| crystal | space group | system | theory | remark | result |
|---|---|---|---|---|---|
| two-atom system of uncharged Ne and Ni in free space | - | unrestricted formalism, lowest electronic state obtained | scalar-relativistic r²SCAN | spin-contaminated, so the true ground state's may differ | number of excess majority-spin electrons at a distance of 1.5 Å 0.00 |
| fluorinated β-phase Ga₂O₃(010) with 11.6 F per square nanometre | - | ligand transfer F* + Al(C2H5)3 → C2H5* + AlF(C2H5)2, which hands C2H5 to a top Ga atom (originally bonded to 3 F and 2 O), A = 1.37 nm² per surface cell | ωB97M-V//r²SCAN+rVV10 | not checked against measurements; a ligand has nearly transferred in the adsorbed state; the surface is metastable, as it has a lower form | E_ads before reaction (negative = bound) -2.72 eV |
| a-Hf₀.₅Zr₀.₅O₂-coated a-SiO₂ | - | model's only O atom bonded to four Hf in the amorphous Hf0.5Zr0.5O2 in a stack | PBEsol on HSE06 geometries | atoms' shifts narrowly missed their lab check; one small model of the interface | initial-state O 1s BE shift vs. the mean BE inside a-Hf₀.₅Zr₀.₅O₂ -0.07 eV |
| non-crystalline In-Zn oxide of metal composition In:Zn = 1:3 | - | Zn atom (bonded to 5 O at 1.96 to 2.39 Å), pristine structure from quench run 2 | r²SCAN with semicore states | such values missed their lab check; a learned potential made the glass | ⁶⁷Zn quadrupole coupling constant (C_Q) 21.6 MHz |
| wurtzite ZnO | P63mc | vanadium (V, which isn't a vacancy) on Zn's site, charge +2, spin 1/2, about Cs symmetry, nucleus: O with 4 Zn at 1.95 to 1.99 Å, 3.79 Å from the atom with the most spin, mean of 2 alike | DD-PBE0 on HSE06 geometries | - | ¹⁷O hyperfine coupling (A_xx + A_yy + A_zz)/3 -0.83 MHz; axial component of the ¹⁷O hyperfine tensor, (A∥ − A_iso)/2 -0.27 MHz; electric quadrupole interaction constant eQV_zz/h of O-17 0.36 MHz; site spin magnetisation (Voronoi-cell integration) 0.001 electrons |
| monoclinic P21/c HfO₂ co-doped with Al (3.12%) and Ta (3.12%) on the cation sublattice | - | fully relaxed, single Hf₃₀AlTaO₆₄ SQS | LDA | - | mean static relative permittivity at constant strain 17.8; smallest principal component of the clamped static dielectric tensor 14.5; intermediate principal value of the clamped static dielectric tensor 18.5; ε_max^S (static, largest principal value) 20.3 |
| C15 ZrMo2 | Fd-3m | r2SCAN structure | r²SCAN + spin-orbit coupling + Boltzmann transport with a constant mean free path | the same calculation in r2SCAN missed its lab check | effective carrier density derived from the magnitude of the averaged Hall coefficient at 295 K 31.1 ×10²² cm⁻³; μ_H(295 K) per nm of mean free path 0.167 cm²/Vs |
| nitrided SiO₂ layer on (11-20)-oriented 4H-SiC | - | O atom (bonded to 2 Si at 1.62 to 1.63 Å with an angle of 130°; 0.6 Å into the amorphous SiO2 from the interface) in a stack | r²SCAN ΔSCF on HSE06 geometries | atoms' shifts narrowly missed their lab check; one small model of the interface | ΔE_B(O 1s) referenced to the average line position inside the a-SiO₂ layer -0.55 eV |
| a-In–Ga–Zn–O with cation ratio In:Ga:Zn = 2:3:1 | - | Zn atom (bonded to 4 O; 2.12 Å from the defect) at an O vacancy (charge +2; the missing O was bonded to 2 In, 1 Ga and 1 Zn; nearest metals Ga at 1.7 Å, Zn at 2.1 Å, In at 2.4 Å, In at 2.5 Å and In at 3.5 Å) | LAK on r²SCAN geometries | such values missed their lab check; a learned potential made the glass; includes a lasting rearrangement of the glass | ⁶⁷Zn quadrupole coupling constant (C_Q) 22.6 MHz |
| added hydrogen atom in amorphous TiSi | - | in one cell, at the highest saddle of the easiest endless path, with nearby atoms Si 1.70, Ti 1.80, Ti 1.84 Å away | r2SCAN | a learned potential made the glass | imaginary vibrational frequency of H in the fixed host (lowest of three modes) 767 cm⁻¹; intermediate of the three vibrational eigenfrequencies of the H atom in a static host 1253 cm^-1; highest of the three H vibrational frequencies with host atoms fixed 1694 cm^-1 |
| TiAl3 | I4/mmm | Ta on Ti's site | PBEsol on r²SCAN geometries | not checked against measurements | Ta impurity formation energy, referenced to bulk Ta and bulk Ti 0.25 eV |
| gas-phase reaction e + TiClI → TiCl + I⁺ + 2e | - | - | r²SCAN-D4//ωB97X-D3(BJ) | not checked against measurements; includes a large, rough spin-orbit shift | 0 K thermochemical threshold energy 13.95 eV |
| a (100) superlattice of rutile TiO2 and SiO2 | - | 1 and 1 cation planes in turn, stress-free, space group Cmmm, the ideal rutile cell's axes | PBEsol on r²SCAN+rVV10 geometries | not checked against measurements | average a-axis dynamical effective charge of oxygen -2.40 e; average Born effective charge of O along the b axis -2.40 e; ⟨Z*_cc⟩ of O -2.94 e |
| monoclinic (P21/c) HfO2 with Cd on 9.38% of the cation sites and compensating vacancies on 4.69% of the O sites | - | stress-free, one quasi-random Hf29Cd3O61 cell | PBEsol | not checked against measurements | computed VBM–CBM gap (counting any defect levels) 3.14 eV |
| H₂SO₄-facilitated water attack on cluster-modeled SiO₂ (SiF₃-OSiH₃) with Si-O bond rupture in an aqueous medium | - | associative route in 1 M pre-associated etchant with 3 extra explicit solvent waters | LC-ωPBE-D3(BJ)/SMD//B3LYP-D4 | this method missed its lab check | Gibbs free energy of association of the separated reactants into the reactant complex at 25 °C 29.4 kJ/mol; activation free energy from the separated reactants to the first transition state (Si–O bond formation) at 25 °C 49.2 kJ/mol; free energy of intermediate 1 (adduct) at 25 °C with respect to the separated reactants 25.7 kJ/mol; Gibbs free energy of the second intermediate (adduct) relative to the separated reactants at 25 °C 38.3 kJ/mol; free energy of the H-transfer transition state TS3 relative to the isolated reactants at 25 °C 41.5 kJ/mol; ΔG(separated reactants → adduct IM3) at 25 °C 35.9 kJ/mol |
| NbP | I41md | free-standing 0.99 nm diameter [100] nanowire, 16 atoms per repeat, as Nb8P8 | PBEsol on rescaled r²SCAN geometries | this method missed its lab check on elements' work functions | electron work function 4.39 eV |
| amorphous In-Ga-Zn oxide (In:Ga:Zn = 2:1:3) | - | O atom (neighbours Zn at 1.97 Å (which has 4 O), In at 2.05 Å (4 O), In at 2.06 Å (5 O); 2.92 Å from the defect) at an O vacancy holding one H (charge 0; as H on metal; the missing O was bonded to 2 In and 1 Zn; nearest metals Zn at 1.8 Å, In at 2.1 Å, In at 2.3 Å, In at 3.4 Å and Zn at 3.4 Å) | r2SCAN | a learned potential made the glass; it may ionize in a larger cell; this form is never the stable one in HSE06 | s-projected atomic spin population (PAW sphere) 0.004 electrons; p-orbital spin population in the atom's PAW sphere 0.064 electrons |
| gas-phase reaction Ge2H6 → GeH2(GeH3) + H | - | - | a collision-limit estimate on ωB97M-V//PBE0-D3(BJ) | not checked against measurements | common logarithm of an upper bound on the high-pressure-limit rate constant in s⁻¹ at 200 °C -20.1; common logarithm of an upper bound on the high-pressure-limit rate constant in s⁻¹ at 300 °C -13.5; common logarithm of an upper bound on the high-pressure-limit rate constant in s⁻¹ at 400 °C -8.9 |
| SiCl₃I adsorbate on the silicon-terminated (111) face of TiSi₂ in the C54 structure | - | - | r²SCAN+rVV10//rev-vdW-DF2 | the same calculation in rev-vdW-DF2 missed its lab check | adsorption energy (negative values indicate binding) -0.47 eV; formation energy relative to HCl(g), SiH₄(g), HI(g) and H₂(g) -3.61 eV |
| non-crystalline Ga-Zn oxide of metal composition Ga:Zn = 1:2 | - | Ga atom (neighbours O at 1.82, 1.83 and 1.87 Å; nearest metal Zn at 2.84 Å; 1.81 Å from the defect) with the most spin in its sphere at an O vacancy (charge +1; the missing O was bonded to 2 Ga and 2 Zn; nearest metals Zn at 1.7 Å, Ga at 1.8 Å, Ga at 2.2 Å, Zn at 2.9 Å and Ga at 3.6 Å) | LAK on r²SCAN geometries | a learned potential made the glass; this form is never the stable one in HSE06 | s-projected atomic spin population (PAW sphere) 0.058 electrons; p-orbital spin population in the atom's PAW sphere 0.080 electrons; d-orbital spin population in the atom's PAW sphere 0.015 electrons |
| the gas-phase reaction V(tBu)4 → VH(tBu)3 + Me2C=CH2 | - | - | transition-state theory on r²SCAN-D4//PBE0-D3(BJ) | not checked against measurements | log10(k∞/s⁻¹) at 200 °C -2.9; log10(k∞/s⁻¹) at 300 °C -0.2; log10(k∞/s⁻¹) at 400 °C 1.6 |
| InN | - | Ge dopant on an In site, q = +1 | r2SCAN | - | d_Ge–N (4 nearest N) 1.92 angstrom; radial force constant k_r between Ge and each of its 4 nearest N neighbours 9.0 eV/Å² |
| cyclo[C(CH₂CH₃)(SiH)CHCHCHCH]* on Si-terminated CoSi₂(111) | - | - | rev-vdW-DF2 | - | net Bader charge of the adsorbate 0.21 e; adsorption-induced work function change at a coverage of one adsorbate per 1.12 nm² -0.83 eV; wavenumber of the stiffest harmonic adsorbate mode 3135 cm^-1 |
| Si | - | N–Bi defect pair (Nᵢ–Bi_{Si}), charge +2, Cs symmetry, atom: the defect's N, with 3 Si as neighbours | r2SCAN | - | largest principal self-force constant with all other atoms frozen 31.6 eV/Å²; self-force constant along the middle principal axis with the rest of the lattice frozen 28.3 eV/Å²; self-force constant along the softest principal axis with the rest of the lattice frozen 3.50 eV/Å² |